First-principles data

* Nb1 S6 Ta2 (space group P3m1): r2SCAN+rVV10 enthalpy of formation -1.21 eV atom⁻¹